First-principles data

DFT-r2SCAN gives Co segregated to the coincidence interface between Mo(110) and N-terminated wurtzite AlN(000-1) (one solute atom per 0.84 nm², matched at 6:5 surface cells, rotated by 19.5°, AlN strained by 1.4% and -0.6%) (remark: not checked against measurements; an idealized interface, with no sites tried inside the AlN) a free-surface segregation energy from a substitutional site in bulk Mo (negative if bound) (solute on the Mo fracture surface) of -0.46 eV.
DFT-r2SCAN predicts that bcc Mo Σ5 (210)[001] symmetrical tilt grain boundary with Fe impurity (one solute atom per 0.89 nm²) (remark: not checked against measurements) has a free-surface segregation energy from a substitutional site in bulk Mo (negative if bound) (solute at its most stable site on either fracture surface) of -1.05 eV.
DFT-r2SCAN predicts that Mg at the coincidence interface of Mo(110) with Ti(0001) (one solute atom per 1.05 nm², matched at 15:14 surface cells, rotated by 0.4°, Ti strained by 1.4% and -0.6%) (remark: not checked against measurements; an idealized interface, with no sites tried inside the Ti; the partner has distorted; a lower, rearranged form isn't counted; the host has moments that may be an artifact) has a free-surface segregation energy from a substitutional site in bulk Mo (negative if bound) (solute on the Mo fracture surface) of -1.25 eV.
r2SCAN+rVV10 gives W at the coincidence interface of Mo(110) with two sheets of graphene (one solute atom per 1.12 nm², matched at 16:22 surface cells, rotated by 6.2°, graphene strained by -0.1% and -2.6%) (remark: not checked against measurements; an idealized interface, with no sites tried inside the graphene) a free-surface segregation energy from a substitutional site in bulk Mo (negative if bound) (solute on the graphene fracture surface) of 7.78 eV.
DFT-r2SCAN predicts that Co at the coincidence interface of Mo(110) with TiN(001) (one solute atom per 0.84 nm², matched at 12:10 surface cells, rotated by 26.2°, TiN strained by -1.9% and -4.1%) (remark: not checked against measurements; an idealized interface, with no sites tried inside the TiN; the fracture surfaces are metastable) has a free-surface segregation energy from a substitutional site in bulk Mo (negative if bound) (solute on the TiN fracture surface) of 1.99 eV.